* P-6m2 WC(10-10) on P-4m2 InGaSb2(001) [zincblende (100)]: r²SCAN+rVV10 (remark: this method failed a lab check: work of separation) ideal work of separation (W_sep) 1.72 J/m^2
* Pd(111)–single-layer α-In2Se3 (tetrahedral In down) interface: r²SCAN+rVV10 with HSE06 band edges (remark: this method failed a lab check: a barrier's change between two contacts, against spectra) Schottky barrier Φ_n 0.633 eV, Schottky barrier Φ_p 0.905 eV
* cubic ZnSe(110) covered by tetragonal Ta2Se(001): r²SCAN+rVV10 (remark: this method failed a lab check: work of separation) ideal work of separation (W_sep) 0.286 J/m^2
* cubic CoSi2(110) covered by orthorhombic Y3Ge5(001): r²SCAN+rVV10 ideal work of separation (W_sep) 2.27 J/m^2, shortest distance across the interface 2.36 Å, contact potential -0.615 eV
* monolayer MoTe2 on ZrTe2: r²SCAN+rVV10 work per unit area to rigidly separate the interface 0.271 J/m^2, vertical separation d_z at the interface 3.73 Å, WF of the contact 5.04 eV, E_vac(with sheet) − E_vac(without sheet) -0.167 eV
* La3Ni3Ga (Cmcm): r2SCAN meta-GGA theoretical density 7.42 g/cm^3, formation energy with respect to competing phases 18 meV/atom, cohesive energy (E_coh) 4.48 eV/atom, Fermi-level density of states 0.84 per eV per atom
* monoclinic Ag2SiS3(001) covered by tetragonal ZrAl3(001): r²SCAN+rVV10 shortest distance across the interface 2.68 Å, dipole-induced potential shift at the interface 0.142 eV
* cuprite Cu2O(110) covered by cubic KCl(110): r²SCAN+rVV10 shortest distance across the interface 2.15 Å, dipole-induced potential shift at the interface -1.67 eV
* cubic PbTe(100) covered by tetragonal SnF4(001): r²SCAN+rVV10 ideal work of separation (W_sep) 0.260 J/m^2, shortest distance across the interface 2.91 Å, dipole-induced potential shift at the interface 2.04 eV
* tetragonal MgF2(110) covered by hexagonal AlN(10-10): r²SCAN+rVV10 ideal work of separation (W_sep) 1.60 J/m^2, shortest distance across the interface 1.79 Å, dipole-induced potential shift at the interface -0.446 eV
* orthorhombic Si2N2O(110) covered by tetragonal BaWO4(101): r²SCAN+rVV10 with HSE06 band edges barrier height for holes going from BaWO4 to Si2N2O -0.907 eV, barrier height for electrons going from Si2N2O to BaWO4 -1.34 eV
* tetragonal SnO2(100) covered by chalcopyrite ZnSnSb2(101): r²SCAN+rVV10 ideal work of separation (W_sep) 0.600 J/m^2, shortest distance across the interface 1.94 Å, dipole-induced potential shift at the interface -1.28 eV
* tetragonal HfO2(101) covered by rhombohedral RbErS2(0001): r²SCAN+rVV10 ideal work of separation (W_sep) 0.185 J/m^2, shortest distance across the interface 3.11 Å, dipole-induced potential shift at the interface -0.446 eV
* tetragonal ZnF2(100) covered by tetragonal NiF2(100): r²SCAN+rVV10 ideal work of separation (W_sep) 1.84 J/m^2, shortest distance across the interface 1.98 Å, dipole-induced potential shift at the interface 0.217 eV
* rhombohedral NiBr2(0001) covered by fcc Au(111): r²SCAN+rVV10 shortest distance across the interface 3.39 Å, dipole-induced potential shift at the interface 0.360 eV
* β-Al1.25In0.5Ga0.25O3/β-(InxGa1−x)2O3 (x = 0.125) heterojunction (substrate: β-Ga2O3(−201)): a dielectric-dependent hybrid + SOC barrier height for electrons going from β-Al1.25In0.5Ga0.25O3 to β-In0.25Ga1.75O3 -0.668 eV, calculated energy gap of β-Al1.25In0.5Ga0.25O3 5.59 eV, calculated energy gap of β-In0.25Ga1.75O3 4.87 eV